First-principles data

## KRbSr2Cl6 in Cmmm
PBE+D3(BJ)+SOC results
remark: doubtful: it includes the strain energy of another functional's geometry
enthalpy of formation: -2.55 eV/atom

## AlIn₃P₄ in P4̄3m
DFT-PBE results
bulk modulus: 66 GPa